First-principles data

r2SCAN predicts that V<sub>3</sub>ON<sub>3</sub> in I-4 has a maximum on-site magnetic moment of 0.81 Bohr magnetons, a magnetic polarization J of 0.00 T and an abs(P(E<sub>F</sub>)) of 0.00 %.
r2SCAN predicts that Ag2Nb13S24 in P3m1 has a maximum on-site magnetic moment of 0.88 Bohr magnetons, a magnetic polarization J of 0.00 T, an abs(P(E<sub>F</sub>)) of 0.00 % and a ferromagnetic stabilization energy relative to the lowest competing magnetic order of -63 meV per magnetic atom.